Calculated properties

Task: estimate the r2SCAN+U+rVV10 result for RbMnBr3 [P63/mmc].
Answer: electron density of states mass 2.8 m_e, effective density of conduction states at 300 K 1.2e+20 per cm³, distance to the next conduction band of its spin 0.00 eV, hole mass 2.5 m_e, hole density of states mass 5.2 m_e and effective density of valence states at 300 K 2.9e+20 per cm³

Task: estimate the r2SCAN+rVV10 result for rhombohedral BiAlSe2 [R-3m, No. 166].
Answer: interband ε2 (0.5 eV) 0.00, interband ε2 (0.75 eV) 0.01, interband ε2 (1 eV) 0.37, interband ε2 (1.25 eV) 1.1, interband ε2 (1.5 eV) 2.1 and interband ε2 (2 eV) 6.6